DFT results

At the HSE06 ΔSCF on r2SCAN+rVV10 geometries level, a surface Si atom (bonded to 3 N, and to Cl of the adsorbate; 0.3 Å below the adsorbate-free surface's top heavy atom) beside intact adsorbed Cl2 on bare β-Si3N4(0001) (coverage 0.67 per nm²) (remark: its lab check passed, but had no case like this; the surface is metastable, as it has a lower form; at best metastable, as a reacted form is lower) shows a binding energy Eb of the silicon 2p3/2 level with respect to the vacuum level of the surface without adsorbates (calibrated to one measured line) of 107.22 eV and a XPS chemical shift of Si 2p3/2 from the substrate component of 0.41 eV.

At the ωB97X-D3(BJ) level, the gas-phase oxygen transfer MoCp2 + N2O → MoOCp2 + N2 shows an entropy change of the reaction at 298 K and 1 bar of -10.5 J/(mol K).

According to r2SCAN+rVV10, a loss peak (mostly the O-H stretch of weakly hydrogen-bonded OH bonded to Si; the lower in wavenumber of 2 such) in the infrared difference spectrum (after less before, reacting groups only, field normal to the surface, 20 cm-1 line width) of the step O-H* + SiMe3(NC4H8) → O-SiMe2(NC4H8)* + CH4 on α-cristobalite SiO2(101) with 4.9 single silanols per nm² (1.6 nm² cell) (remark: such values missed their lab check in r2SCAN+rVV10; the product may have lower forms) has a harmonic frequency ω of 3696 cm⁻¹.

At the r2SCAN on HSE06 geometries level, the Zr-S pair (ZrAl–SN) in 2H-AlN (charge 0, spin 1, about C3v symmetry, nucleus: S with 3 Al at 2.19 Å and 1 Zr at 2.43 Å, part of the defect, 2.43 Å from the atom with the most spin) (remark: the isotropic part lacks core polarization) shows an A_iso(³³S) of -11.0 MHz and a ³³S axial hyperfine coupling constant b (where A∥ = a + 2b) of -0.54 MHz.

At the r2SCAN+rVV10 level, antipolar orthorhombic Pbca Hf0.5Zr0.5O2 with a titanium cation fraction of 12.5% (clamped to the polar phase's (111) plane at 0% biaxial strain, in its own lowest orientation, one quasi-random Hf14Zr14Ti4O64 cell) shows an average QTAIM atomic charge of Ti of 2.36 e, an average QTAIM atomic charge of Hf of 2.73 e, an average QTAIM atomic charge of Zr of 2.69 e and an average QTAIM atomic charge of O of -1.33 e.

According to r2SCAN+rVV10, antipolar orthorhombic (Pbca) ZrO2 with V on 12.5% of the cation sites and N on 6.25% of the anion sites (stress-free, one quasi-random Zr28V4O60N4 cell) has an effective coordination number of V of 3.5, an average length of bonds to V of 1.841 Å, an effective coordination number of Zr of 6.8, an average length of bonds to Zr of 2.144 Å, an effective coordination number of O of 3.4 and an average length of bonds to O of 2.132 Å.

According to RPBE//rev-vdW-DF2, surface decomposition of Al(CH3)F* to Al(CH3)* + F* on the Al termination of NiAl(100) (remark: this method puts whole depositions too far uphill) has a ΔEr (each adsorbed species calculated separately) of -0.53 eV.

At the r2SCAN-D4//ωB97X-D3(BJ) level, the gas-phase dissociation Co(EtCp)(OH) → Co(EtCp) + OH (remark: not checked against measurements) shows a BDE(0 K) of 4.28 eV.

According to r2SCAN meta-GGA, the W self-interstitial (W_i) in WSi2 in I4/mmm, no. 139 (remark: this method missed its lab check on diffusion in compounds; its lowest form is W on Si's site plus Si interstitial; a lower path may exist; may not be converged with the cell's size) has an activation energy for diffusion in the basal plane (formation + migration), stoichiometric crystal at 300 °C of 11.42 eV and a defect formation energy plus migration barrier along the c axis, stoichiometric crystal at 300 °C of 12.84 eV.

At the rev-vdW-DF2 level, SiH3N(CH3)2 on Si-terminated NbSi2(10-12) with a preadsorbed N(CH3)2 density of 3.9 × 10¹⁴ cm⁻² (1.53 nm² cell) (remark: this method missed its lab check on clean surfaces; an adsorbed state may be short-lived; it may split as it lands; it binds differently on the clean surface) shows a weakening of adsorption relative to the clean surface (positive if weaker) of 1.33 eV.

According to DD-PBE0 on HSE06 geometries, N on O's site next to Sc on Hf's site in HfO2 in Pca21 (charge +3, spin 1/2, on the O site with 3 Hf at a mean 2.10 Å, about C1 symmetry, nucleus: Hf with 7 O at 2.08 to 2.30 Å, 3.05 Å from the atom with the most spin) (remark: the electron may be partly the host's own) has a local spin population from Voronoi analysis of 0.010 electrons.

According to r2SCAN meta-GGA, grain-boundary Cl in fcc Ag, S11 (113)[1-10] symmetric tilt boundary (most stable site, one solute atom per 0.70 nm²) has a r_min(Cl–Ag) measured from the solute of 2.67 Å, a Bader partial charge of the Cl impurity atom of -0.59 e and a Cl solute Voronoi volume of 19.2 Å^3.

At the LAK on r2SCAN geometries level, a Zn atom (bonded to 4 O; 2.53 Å from the defect) at interstitial H (charge -1; as a hydroxyl; nearest metals Zn at 2.4 Å, Zn at 2.5 Å, Zn at 2.6 Å, Zn at 2.6 Å and Zn at 2.8 Å) in amorphous Ga-Zn-O with Ga:Zn = 1:5 (remark: such values missed their lab check; a learned potential made the glass; it may ionize in a larger cell; metals trap two of the electrons, and in HSE06 such forms are almost never as stable as charge +1; includes a lasting rearrangement of the glass) shows a QCC C_Q for Zn-67 of 26.6 MHz.

At the HSE06 hybrid DFT level, O vacancy with added H near the amorphous HfO2/amorphous Al2O3 interface (5.0 Å into the amorphous Al2O3 from interface 1) (remark: one site in one model; includes a wider rearrangement of the stack; an unsure charge correction; not checked against measurements) shows a detachment energy of hydrogen as a free atom, with the charge state staying at +1 of 3.46 eV.

At the LAK on r2SCAN geometries level, an In atom (bonded to 5 O; 3.35 Å from the defect) at interstitial H (charge +1; as a hydroxyl; nearest metals In at 2.5 Å, In at 2.7 Å, In at 2.9 Å, In at 3.2 Å and In at 3.3 Å) in amorphous In-Ga oxide (In:Ga = 3:1) (remark: such values missed their lab check, which had only other elements; a learned potential made the glass) shows a C_Q (e²qQ/h) of ¹¹⁵In of 210 MHz.

At the RPBE//rev-vdW-DF2 level, Al(C2H5)(CH3)* → Al(C2H5)* + CH3* on aluminum-terminated D0₂₃-phase ZrAl3(110) (remark: this method puts whole depositions too far uphill) shows a ΔEr (each adsorbed species calculated separately) of -0.29 eV.

At the RPBE on r2SCAN geometries level, substitutional Li on the vanadium site (Li_V) in V2N in P-31m, no. 162 (rich limits set by the pure elements or spontaneous vacancies, ignoring other compounds) (remark: not checked against measurements) shows a solution energy of Li under V-rich conditions, relative to bulk Li of 1.11 eV and a solution energy of Li under N-rich conditions, relative to bulk Li of -0.17 eV.

At the r2SCAN+rVV10 level, a 4-atom Fe cluster on TiN(111), with a full layer of F in the places of the next N (remark: an idealized termination; this method missed its lab check; reactions weren't searched for, so a lower one may exist) shows an energy difference E(surface bonds broken) − E(lowest intact form) of -1.94 eV.

At the r2SCAN on r2SCAN+rVV10 geometries level, intact adsorbed HfI4 on OH-terminated m-ZrO2(-111) (4.5 bridging OH nm⁻²) (coverage 0.75 per nm²) (remark: a bond of the surface opens) shows a change in the vacuum energy level from the adsorbate-free to the adsorbate-covered surface of 1.40 eV.

At the r2SCAN meta-GGA level, an interstitial W atom in amorphous hydrogenated silicon nitride, a-SiN:H, containing 20 at.% H (charge +2, mean over cells' lowest sites) (remark: the glass is a bond-switching model) shows an atoms-in-molecules (AIM) charge on W of 1.55 e and a total spin moment of the cell of 0.5 μ_B.

At the r2SCAN+rVV10 level, a Zn atom (in C2H5Zn; bonded to C, and to 2 O of the surface) of the adsorbed product of the step O-H* + ZnEt2 → O-ZnEt* + C2H6 on chlorinated α-Al2O3(0001), with 5.1 terminal Cl and 5.1 bridging OH per nm² (coverage 0.73 per nm²) (remark: the product may have lower forms) shows a r(Zn-C) of 1.94 Å, a shortest Zn–O bond length to the surface of 2.14 Å, a d_max(Zn–O_surf) of 2.22 Å and a height z (z = 0 at the top heavy atom of the adsorbate-free surface) of -1.1 Å.

At the r2SCAN meta-GGA level, the antipolar Pbca phase of Hf0.5Zr0.5O2 with Gd substituted on 12.5% of the cation sites and 3.12% of the O sites vacant for charge compensation (clamped to the polar phase's (001) plane at 0% biaxial strain, in its own lowest orientation, one quasi-random Hf14Zr14Gd4O62 cell) (remark: not checked against measurements; 4f levels left out) shows a theoretical band-gap energy (counting any defect levels) of 4.22 eV.

According to LC-ωPBE-D3(BJ)/SMD//B3LYP-D4, the reaction of SiH3-OH with HF in water that breaks the Si-O bond (3 further explicit waters, etchant at 1 mol/L, associative path) (remark: this method missed its lab check) has a G_rel of intermediate 2 (adduct, 25 °C, reference: reactants at infinite separation) of 9.6 kJ/mol and a Gibbs free energy change from the separated reactants to the product complex at 25 °C of 15.1 kJ/mol.

According to RPBE//rev-vdW-DF2, the reaction Ti(CH3)Cl3* → TiCl3* + CH3* on Al-terminated Al3Ti(110) precovered with 17.1 H per nm² (1.4 nm² cell) (remark: the saddle has no imaginary mode on a rigid slab; the layer rearranges into a higher form than its reference, and a lower one may exist; the search may have missed a lower arrangement of the layer; any barrier to entering the layer is left out) has an apparent activation barrier, referenced to the gas-phase reactant of 0.41 eV.